r2SCAN+rVV10 gives a substrate-free ultrathin film of anatase-type TiO2 (parent space group I41/amd, (001) orientation, 6 cation layers) (2 by 2 cell, each surface having taken up 6 H2O for every 57 Å²) (remark: not checked against measurements) a surface stress along the 7.55 Å cell edge (tensile positive) of 1.09 N/m, a transverse surface stress (90° to the 7.55 Å cell axis, tensile > 0) of -0.06 N/m and a surface shear stress magnitude along the 7.55 Å cell vector of 0.12 N/m.